SG4 run on CuPtRhTi (Pmmm, no. 47), at 3 GPa finished: density of states within about 0.2 eV of the Fermi level = 0.209 states/eV per atom, mean Fermi velocity = 4.103 10⁵ m/s